DFT results

When a neutral sulfur-site vacancy (VS) (site 3 of 3) in WNbS3Te [P3m1, No. 156] (24-atom cell, chemical potentials of the pure elements) is calculated with PET-OMat-S (machine-learned potential) (remark: doubtful: it includes the strain energy of another functional's geometry), the formation energy E_f is 3.2 eV. When a neutral phosphorus-site vacancy (VP) in Al3PAs2 [P3m1, No. 156] (+1.2% equibiaxial strain in (0001) ∥ cubic {111}, supercell size: 24 atoms, pure elemental reservoirs) is calculated with LDA (remark: doubtful: it includes the strain energy of another functional's geometry), the formation energy E_f is 4.0 eV. We ran PBEsol on a neutral gallium-site vacancy (VGa) in zinc-blende gallium antimonide (32-atom supercell, Ga-rich conditions) (remark: doubtful: it includes the strain energy of another functional's geometry) and found that its formation energy E_f is 1.8 eV. We ran r2SCAN+rVV10 on a neutral indium-on-gallium antisite defect (InGa) (next to 1 As and 3 Sb) in ordered In0.6Ga0.4Sb0.4As0.6 [Cm, No. 8] (30-atom cell, chemical potentials of the pure elements) (remark: doubtful: it includes the strain energy of another functional's geometry) and found that its formation energy E_f is 0.0 eV. When a neutral Si vacancy in Pt2Si [I4/mmm] (24-atom cell, Pt-rich) is calculated with PBEsol, the formation energy E_f is 0.6 eV. We ran rev-vdW-DF2 on a neutral interstitial copper atom (Cu_i) in ordered W0.5Mo0.5S2 [Pmma, No. 51] (24-atom cell, chemical potentials of the pure elements) and found that its formation energy E_f is 1.6 eV. We ran r2SCAN+rVV10 on a neutral W vacancy (site 3 of 3) in NbW3Se8 [Pmm2] (24-atom cell, from the pure elements) and found that its formation energy E_f is 3.7 eV. We ran PBE on a neutral N vacancy (next to 3 Al and 3 In) in ScInAlN3 [P3m1] (24-atom cell, from the pure elements) (remark: doubtful: it includes the strain energy of another functional's geometry) and found that its formation energy E_f is 2.4 eV. We ran PW91 on a neutral fluorine-site vacancy (VF) (site 2 of 3) in FeMg3F8 [Cmmm, No. 65] (24-atom cell, chemical potentials of the pure elements) (remark: doubtful: it includes the strain energy of another functional's geometry) and found that its formation energy E_f is 6.5 eV. When a neutral germanium-site vacancy (VGe) in Si4Ge3C [P-43m, No. 215] (32-atom cell, chemical potentials of the pure elements) is calculated with optB86b-vdW (remark: doubtful: it includes the strain energy of another functional's geometry), the formation energy E_f is 2.0 eV. We ran SevenNet-0 (machine-learned potential) on a neutral germanium-on-silicon antisite defect (GeSi) (site 3 of 3) in GeSi3C3Sn [P3m1, No. 156] (32-atom cell, chemical potentials of the pure elements) and found that its formation energy E_f is 1.1 eV. When a neutral selenium-site vacancy (VSe) (site 5 of 6) in SnZrHfSe6 [P3m1, No. 156] (36-atom cell, chemical potentials of the pure elements) is calculated with PBE (remark: doubtful: it includes the strain energy of another functional's geometry), the formation energy E_f is 3.2 eV. We ran r2SCAN on a neutral hafnium-site vacancy (VHf) in TiP-type hafnium phosphide (32-atom supercell, Hf-rich conditions) and found that its formation energy E_f is 3.2 eV. When a neutral Re-on-Na antisite (next to 4 As, 4 Na, 1 P and 4 Re) in Na2Re2AsP [P4mm] (under +3% of biaxial strain in the (001) plane, 24-atom cell, from the pure elements) is calculated with PBE, the formation energy E_f is 2.7 eV. When a neutral nickel-on-sulfur antisite defect (NiS) in Ni3S4 (trinickel tetrasulfide) [I41/amd, No. 141] (28-atom supercell, Ni-rich conditions) is calculated with PBEsol, the formation energy E_f is 1.4 eV. We ran SevenNet-0+D3(BJ) (machine-learned potential) on a neutral antimony-on-indium antisite defect (SbIn) (site 1 of 6) in In3As2Sb [Pm, No. 6] (24-atom cell, chemical potentials of the pure elements) and found that its formation energy E_f is 0.9 eV. We ran LDA on a neutral Mo-on-W antisite in a sheet of WMo2S6 (36-atom cell, from the pure elements) (remark: doubtful: it includes the strain energy of another functional's geometry) and found that its formation energy E_f is -0.2 eV. We ran PET-OMat-S (machine-learned potential) on a neutral W vacancy in WS3 [Imma] (32-atom cell, S-rich) and found that its formation energy E_f is 1.3 eV. When a neutral gallium-on-selenium antisite defect (GaSe) (site 3 of 4) in ordered In0.25Ga0.75Se [P3m1, No. 156] (32-atom cell, chemical potentials of the pure elements) is calculated with LDA, the formation energy E_f is 2.8 eV. When a neutral nitrogen-on-selenium antisite defect (NSe) in ZnN2H4Se [P21, No. 4] (32-atom cell, chemical potentials of the pure elements) is calculated with MACE-MPA-0+D3(BJ) (machine-learned potential), the formation energy E_f is 2.5 eV. When a neutral Ge vacancy in GeSiO4 [Cmmm] (under +2% of biaxial strain in the (001) plane ({001} on the underlying tetragonal axes), 24-atom cell, from the pure elements) is calculated with PBE (remark: doubtful: it includes the strain energy of another functional's geometry), the formation energy E_f is 10.0 eV. When a neutral cadmium-site vacancy (VCd) in ordered Cd0.25Zn0.75O [P3m1, No. 156] (32-atom cell, chemical potentials of the pure elements) is calculated with MACE-MPA-0 (machine-learned potential), the formation energy E_f is 3.7 eV. We ran optB88-vdW on a neutral oxygen-site vacancy (VO) in CrOCl (chromium(III) oxychloride) [Pmmn, No. 59] (24-atom cell, chemical potentials of the pure elements) (remark: doubtful: it includes the strain energy of another functional's geometry) and found that its formation energy E_f is 5.1 eV. When a neutral sodium-on-arsenic antisite defect (NaAs) in MnNaAs [P4/nmm, No. 129] (24-atom cell, chemical potentials of the pure elements) is calculated with LDA (remark: doubtful: it includes the strain energy of another functional's geometry), the formation energy E_f is 4.2 eV. When a neutral Nb-on-C antisite (site 4 of 4) in VTa2NbC4 [Pmm2] (32-atom cell, from the pure elements) is calculated with PBEsol, the formation energy E_f is 4.8 eV. When a neutral sulfur-site vacancy (VS) (site 2 of 4) in ordered Hg0.5Zn0.5Ga2S4 [P1, No. 1] (28-atom cell, chemical potentials of the pure elements) is calculated with PBE, the formation energy E_f is 2.5 eV. When a neutral indium-site vacancy (VIn) in zinc-blende indium phosphide (32-atom supercell, In-rich conditions) is calculated with LDA (remark: doubtful: it includes the strain energy of another functional's geometry), the formation energy E_f is 4.7 eV. We ran r2SCAN on a neutral silicon-site vacancy (VSi) (site 2 of 5) in CSi7 [Amm2, No. 38] (32-atom supercell, C-rich conditions) (remark: doubtful: it includes the strain energy of another functional's geometry) and found that its formation energy E_f is 2.4 eV. We ran r2SCAN+rVV10 on a neutral O vacancy (site 3 of 4) in CrPb2O5 [C2/m] (32-atom cell, from the pure elements) (remark: doubtful: it includes the strain energy of another functional's geometry) and found that its formation energy E_f is 3.2 eV. When a neutral phosphorus-site vacancy (VP) (site 2 of 5) in Ga6P5As [P3m1, No. 156] (36-atom cell, chemical potentials of the pure elements) is calculated with MACE-MPA-0 (machine-learned potential), the formation energy E_f is 2.8 eV. When a neutral oxygen-site vacancy (VO) (next to 2 Zr) in ordered BaZr0.5Ti0.5O3 [P4mm, No. 99] (30-atom cell, chemical potentials of the pure elements) is calculated with MACE-MPA-0 (machine-learned potential), the formation energy E_f is 6.0 eV. We ran PBE+D4 on a neutral interstitial hydrogen atom (H_i) in ordered Sb2Se1.5Te1.5 [P-1, No. 2] (30-atom cell, chemical potentials of the pure elements) (remark: doubtful: it includes the strain energy of another functional's geometry) and found that its formation energy E_f is 0.9 eV.